optB88-vdW//rev-vdW-DF2 gives Hf(NH)Cl adsorbed on Hf/N-terminated HfN(100) (remark: the same calculation in rev-vdW-DF2 missed its lab check) an E$_f$ (vs. Hf(s), HCl(g), NH$_3$(g), H$_2$(g)) of -3.64 eV.
rev-vdW-DF2 predicts that atomic Ni adsorbed on Al/Ni-terminated NiAl(110) precovered with 7.5 AlCl per nm² (supercell area of 0.94 nm²) (remark: this method missed its lab check on clean surfaces) has a formation energy, Ni(s) reference of -0.62 eV and a change in adsorbate binding energy from the clean surface (positive = weakened, negative = strengthened) of -1.58 eV.
r2SCAN+rVV10//rev-vdW-DF2 predicts that CHC* on O-precovered Ir(211), 5.5 O nm⁻² (supercell area of 1.09 nm²) (remark: the same calculation in rev-vdW-DF2 missed its lab check on clean surfaces) has a reaction energy of formation from gaseous CH$_4$ and gaseous H$_2$ of 2.07 eV and a change in adsorbate binding energy from the clean surface (positive = weakened, negative = strengthened) of 0.48 eV.
rev-vdW-DF2 predicts that HCOO* on Cl-precovered Mo(110), 5.3 Cl nm⁻² (supercell area of 1.12 nm²) (remark: this method missed its lab check on clean surfaces; the layer rearranges into a higher form than its reference, and a lower one may exist) has a formation energy referenced to gas-phase H$_2$O, CH$_4$ and H$_2$ of 0.25 eV and a change in adsorbate binding energy from the clean surface (positive = weakened, negative = strengthened) of 0.41 eV.
rev-vdW-DF2 predicts that Ta(HCl)(NH) on N-terminated ε-TaN(10-11) (remark: this method missed its lab check; some starts fell apart, so it may be short-lived) has an E$_f$ (vs. Ta(s), HCl(g), NH$_3$(g), H$_2$(g)) of -0.86 eV.
rev-vdW-DF2 predicts that Ti(C$_6$H$_6$) adsorbed on C54-TiSi$_2$(111) with Si termination (remark: this method missed its lab check) has a ΔE$_f$ (vs. Ti(s), CH$_4$(g), H$_2$(g)) of 4.16 eV.
r2SCAN gives interstitial O in non-crystalline In-Ga oxide of metal ratio In:Ga = 1:1 (at a site where it rests at charge 0 as a peroxide ion, with O bonded to Ga at 1.93 Å, and O bonded to Ga at 1.87 Å, Ga at 1.91 Å, Fermi level at the conduction band minimum, against ½O2) (remark: a learned potential made the glass; not checked against measurements, and a related check on crystals missed; a single hole may be bound too weakly; one site in one model) an energy of formation for charge state -1 of 0.34 eV.
HSE06 (relaxed in HSE06) gives interstitial O in non-crystalline In-Zn oxide of metal ratio In:Zn = 1:5 (at a site where it rests at charge 0 as a peroxide ion, with O bonded to Zn at 1.96 Å, Zn at 2.01 Å, Zn at 2.17 Å, and O bonded to Zn at 2.05 Å, In at 2.20 Å, Fermi level at the conduction band minimum, against ½O2) (remark: a learned potential made the glass; not checked against measurements, and a related check on crystals missed; one site in one model) an energy of formation for charge state 0 of 1.13 eV and an energy of formation for charge state -2 of -0.08 eV.
r2SCAN+rVV10//rev-vdW-DF2 gives CH$_3$CH$_2$C on Co/Si-terminated CoSi(100) (remark: the same calculation in rev-vdW-DF2 missed its lab check; the slab's lower magnetic state isn't used) a reaction energy of formation from gaseous CH$_4$ and gaseous H$_2$ of 2.35 eV.
rev-vdW-DF2 predicts that NH on a ScSi(010) surface terminated by both Sc and Si atoms (indexed with c < a < b) (remark: this method missed its lab check; the program warned about an electronic state) has a reaction energy of formation from gaseous NH$_3$ and gaseous H$_2$ of -0.46 eV.
r2SCAN+rVV10//rev-vdW-DF2 gives SiH$_3$SiH$_2$SiH$_2$ surface species on a TaSi$_2$(10-12) slab with silicon termination (remark: the same calculation in rev-vdW-DF2 missed its lab check; some starts fell apart, so it may be short-lived) a reaction energy of formation from gaseous SiH$_4$ and gaseous H$_2$ of -1.74 eV.
optB88-vdW//rev-vdW-DF2 predicts that CH$_2$CHCO adsorbed on the Ru (0001) facet (remark: the same calculation in rev-vdW-DF2 missed its lab check; some starts fell apart, so it may be short-lived) has a formation energy referenced to gas-phase CH$_4$, H$_2$O and H$_2$ of 2.52 eV.
optB88-vdW//rev-vdW-DF2 predicts that CH3NC(CH2)NCH3 adsorbed on Si-terminated MnP-type RhSi(011) (axes b < a < c) (remark: the same calculation in rev-vdW-DF2 missed its lab check) has a formation energy referenced to gas-phase CH$_4$, NH$_3$ and H$_2$ of 3.43 eV.
r2SCAN+rVV10//rev-vdW-DF2 gives SiHCl adsorbed on the (010) surface of NiSi with mixed Ni/Si termination (lattice parameters b < a < c) (remark: the same calculation in rev-vdW-DF2 missed its lab check) a formation energy referenced to gas-phase SiH$_4$, HCl and H$_2$ of -2.27 eV.
DD-PBE0 gives F occupying the oxygen site in amorphous 4:1:1 In-Ga-Zn oxide (E$_F$ = E$_C$, relative to ½F$_2$ and ½O$_2$, O site with In neighbors at 2.05, 2.18, 2.26 and 2.46 Å in the pristine host) (remark: a learned potential made the glass; not checked against measurements; one site in one model) an energy of formation for charge state +1 of -1.31 eV and an energy of formation for charge state -1 of 0.42 eV.
r2SCAN gives a peroxide center from intrinsic hole trapping (q = +2) in amorphous indium-gallium-zinc oxide with a metal atom ratio of 10:1:1 (on atoms within a few Å of an O site at the top of the valence band, originally bonded to Ga at 1.90 Å, Zn at 2.07 Å, In at 2.20 Å, In at 2.27 Å, Fermi level at the conduction band minimum, against the perfect film) (remark: a learned potential made the glass; not checked against measurements, and a related check on crystals missed; one site in one model) an energy of formation for charge state +2 of 1.65 eV.
HSE06 gives H interstitial (H_i) near the interface, nitrided SiO$_2$ on 4H-SiC polar faces (1.1 Å into the amorphous SiO2 from interface 1, the Si face, (0001), of 4H-SiC against nitrided SiO2, bonded to 1 C at charge +2, bonded to 1 Si at charge -1, Fermi level at the VBM of 4H-SiC, against H2 molecules) (remark: one site in one model; not checked against measurements) a formation energy for a defect charge of +1 of -2.29 eV, a formation energy for a defect charge of 0 of -0.48 eV and a formation energy for a defect charge of -1 of 1.68 eV.
optB88-vdW//rev-vdW-DF2 gives SiH$_3$ coadsorbed with acac on Rh(111) (acac preadsorbed at 1.3 nm⁻²) (1.57 nm² cell, acac: acetylacetonate) (remark: the same calculation in rev-vdW-DF2 missed its lab check on clean surfaces; a bond is so stretched that an adsorbate may be little more than its pieces; an adsorbed state may be short-lived) a reaction energy of formation from gaseous SiH$_4$ and gaseous H$_2$ of -1.99 eV.
optB88-vdW//rev-vdW-DF2 gives CHCHCHCHCHCC adsorbed on the Cu (111) facet (remark: the same calculation in rev-vdW-DF2 missed its lab check) a reaction energy of formation from gaseous CH$_4$ and gaseous H$_2$ of 10.03 eV.
HSE06 predicts that missing oxygen atom in amorphous In-Ga-Zn oxide with In, Ga and Zn in the atomic ratio 1:2:1 (averaged over 4 sites, each O site surrounded by 2 Ga + 1 Zn, Fermi level at the conduction band minimum, referenced to ½O$_2$) (remark: a learned potential made the glass; not checked against measurements) has an energy of formation for charge state 0 of 3.69 eV.
HSE06 predicts that N occupying the oxygen site in amorphous 3:1:1 In-Ga-Zn oxide (O site originally coordinated by Zn (1.91 Å) and two In (2.02, 2.03 Å), E$_F$ at the CBM, referenced to ½N$_2$ and ½O$_2$) (remark: a learned potential made the glass; not checked against measurements, and a related check on crystals missed; a single hole may be bound too weakly; one site in one model) has an energy of formation for charge state 0 of 4.70 eV.
rev-vdW-DF2 predicts that Ru(Me-amd)(CO)2 adsorbed on Ru/Si-terminated CsCl-type RuSi(110) (Me-amd: N,N'-dimethylacetamidinate) (remark: this method missed its lab check) has a formation energy E$_f$ with respect to solid ruthenium and gaseous CH$_4$, NH$_3$, H$_2$O and H$_2$ of 6.09 eV.
rev-vdW-DF2 gives cyclo[CH(O)CHCHCHCH] adsorbed on W(110) (remark: this method missed its lab check) a formation energy referenced to gas-phase H$_2$O, CH$_4$ and H$_2$ of 3.15 eV.
r2SCAN+rVV10//rev-vdW-DF2 predicts that atomic O adsorbed on Si-terminated hexagonal MoSi2(10-11) (remark: the same calculation in rev-vdW-DF2 missed its lab check) has a reaction energy of formation from gaseous H$_2$O and gaseous H$_2$ of -1.09 eV.